Computed values

Formula & Symmetry & System & Method & Theoretical E$_{gap}$ [eV] & experimental value \\
\hline
rock-salt AgBr & Fm-3m & at 2 GPa & DFT-PBE & 0.66 & AgBr (rock-salt, Fm-3m) at ambient pressure: band gap 2.7 eV \\
tetragonal TiSiC$_2$ & #115 & - & GW (G0W0@PBE) & 1.19 & - \\
aluminum nitride & - & -2.25% axial strain along [11$\bar{2}$0] at fixed cross-section & DFT-HSE06 & 5.81 & unstrained AlN (wurtzite, P63mc): band gap 6.2 eV (298 K) \\
NaCl-type barium oxide & - & - & rSCAN & 2.22 & band gap 3.98 eV (NaCl structure, 2 K, direct, at X) \\
trigonal AlCuTi & #156 & - & DFT-r2SCAN & 0.00 & - \\
hexagonal silver aluminate & #194 & under 2 GPa pressure & HSE06@PBE & 2.91 & AgAlO2 (orthorhombic β, Pna21) at ambient pressure: band gap 2.95 eV \\
cubic lithium oxide & #225 & - & DFT (LDA) & 4.84 & band gap 8.0 eV (single crystal) \\
hexagonal Nb$_3$VN$_4$ & #187 & using the VW$_3$N$_4$ cell parameters & WC & 0.00 & - \\
3C-silicon carbide & - & -1% uniaxial strain parallel to [110] & DFT-HSE06 & 2.15 & unstrained SiC (beta, F-43m): band gap 2.4 eV \\
rhombohedral aluminium sulfide & #167 & - & DFT-PBEsol & 2.39 & Al2S3 (P61): band gap 4.1 eV \\
rutile SnO2 & P42/mnm & +0.75% biaxial strain in the (001) plane & HSE06@PBE & 2.67 & unstrained SnO2 (rutile, P42/mnm): band gap 3.7 eV \\
cubic boron phosphide & - & - & HSE06@PBE & 1.97 & band gap 2.1 eV (indirect) \\